DFT results

crystal	case	functional	remark	average length of the bonds undergoing the stretching vibration [angstrom]	axial component of the bond's Cartesian interatomic force constant [eV/Å²]	fraction of the band's vibrational character from the assigned motion [%]
α-cristobalite SiO2(101) with 4.9 single silanols per nm²	band of the Si-O stretch of O bonded to Ga and Si (one mode per cell) at the reacting site after the step O-SiMe3* + GaMe3 → O-GaMe2* + SiMe4 (earlier: SiMe3(NMe2) binds at O-H and loses NMe2 as HNMe2), 1.6 nm² cell	r2SCAN+rVV10	the product may have lower forms	1.597	29.9	80